Computed values

Within GW (G₀W₀@PBE), GaAl2PAs2 in P3m1 (at 0.5 GPa) is found to have a calculated band-gap energy of 1.72 eV.

Within HSE06@PBE, GaBNP in P-6m2 (+0.8% uniaxial strain along [11-20]) is found to have a calculated smallest valence-to-conduction band gap at the same k-point of 0.861 eV.

orthorhombic BiSbSe3 in Immm, orthorhombic was studied in TPSS, where its DOS within ~0.2 eV of EF equals 0.468 states/eV per atom.

Within PBEsol, orthorhombic GaCe2Sb4As in Cmmm, orthorhombic is found to have a calculated band-gap energy of 0.00 eV.